{"formula": "corundum (Al2O3)", "case": "C dopant on an O site, neutral defect with 2 unpaired electrons", "xc": "HSE06 hybrid DFT", "carbon–aluminum distance for the 2 closest aluminum neighbors [Å]": 1.93, "radial force constant k_r between C and each of its 2 nearest Al neighbours [eV/Å²]": 11.5, "carbon–aluminum separation for the 3rd to 4th closest neighbouring aluminum atoms [Å]": 2.09, "spring constant for stretching between carbon and the 3rd to 4th closest aluminum atoms [eV/Å²]": 3.9}